B2 InRh, keeping the ZrRh lattice; vdW-DF-C09; density of states within about 0.2 eV of the Fermi level 0.613 states/eV per atom; mean Fermi velocity 3.872 10⁵ m/s
cadmium tin sulfide (CdSnS2) (P4mm); r2SCAN+rVV10 (remark: doubtful); density of states within about 0.2 eV of the Fermi level 0.061 states/eV per atom
MgMo4Al (C2/m), -1.2% biaxial strain in the (001) plane; r²SCAN; density of states within about 0.2 eV of the Fermi level 0.698 states/eV per atom; energy relative to the unstrained cell 3.707 meV/atom; mean in-plane stress, positive in tension -2.951 GPa
rubidium gallium copper nitride (RbGaCuN2) (P-4m2); GGA-PBEsol; density of states within about 0.2 eV of the Fermi level 0.760 states/eV per atom
lithium iron telluride (Li2FeTe2) (P-4m2), under biaxial strain of -0.5% in the (001) plane; GGA-PBE (remark: not the ground state); density of states within about 0.2 eV of the Fermi level 0.834 states/eV per atom; spin polarisation near the Fermi level -96.82 %; largest spin moment on one atom 3.324 μB; energy relative to the unstrained cell 0.180 meV/atom; mean in-plane stress, positive in tension -0.224 GPa
CoMg2 intermetallic (P-3m1); SCAN; density of states within about 0.2 eV of the Fermi level 0.386 states/eV per atom; spin polarisation near the Fermi level -30.21 %; largest spin moment on one atom 1.678 μB
rock salt InTe; r2SCAN+D3(BJ); density of states within about 0.2 eV of the Fermi level 0.455 states/eV per atom; mean Fermi velocity 9.927 10⁵ m/s
Pt5TlSi (P4/mmm), +0.75% biaxial strain in the (001) plane; GGA-PBEsol; density of states within about 0.2 eV of the Fermi level 0.493 states/eV per atom; energy relative to the unstrained cell 1.803 meV/atom; mean in-plane stress, positive in tension 2.293 GPa
WMoIrPt (Pmm2), +2% uniaxial strain along [001], other dimensions held; LDA (VWN); density of states within about 0.2 eV of the Fermi level 0.527 states/eV per atom; mean Fermi velocity 5.230 10⁵ m/s
α-SnO, under biaxial strain of -1.6% in the (001) plane; LDA; density of states within about 0.2 eV of the Fermi level 0.059 states/eV per atom
C3 Ge1 Ta4 (P-43m); r²SCAN; density of states within about 0.2 eV of the Fermi level 0.337 states/eV per atom; shear modulus (Hill average) 26.22 GPa; Young's modulus (Hill average) 75.04 GPa; elastic constant C11 262.8 GPa; elastic constant C12 141.3 GPa; elastic constant C44 13.74 GPa
calcium chromium molybdenum oxide (CaCrMoO6) (P312); GGA-PBEsol; density of states within about 0.2 eV of the Fermi level 0.559 states/eV per atom; spin polarisation near the Fermi level 100 %; largest spin moment on one atom 1.874 μB
Ge1 Sc2 Se2 Te2 (R-3m), under 1 GPa; LDA; density of states within about 0.2 eV of the Fermi level 0.834 states/eV per atom
simple cubic As; AM05; density of states within about 0.2 eV of the Fermi level 0.442 states/eV per atom
molybdenum cobalt silicide (MoCoSi) (P-62m); WC; density of states within about 0.2 eV of the Fermi level 1.107 states/eV per atom
AlY6Li intermetallic (P-6m2); r²SCAN; density of states within about 0.2 eV of the Fermi level 1.183 states/eV per atom